Simulation summary

Al2COTi4 [P-3m1, No. 164] / linear response in r²SCAN / dimensionless e-ph coupling constant 0.36
Ag4Li5Sb3 [P3m1, No. 156] / Meep, on r²SCAN / WGP extinction ratio at 365 nm 46.0 dB / pass-axis transmittance of the wire grid at 365 nm 61 %
Ga2OF4 [Cc], (100) surface / PBEsol / surface energy per unit area 0.67 J/m^2
HfN2Zn [Pna21, No. 33] / HSE06 / volume per atom 13.5 Å³ per atom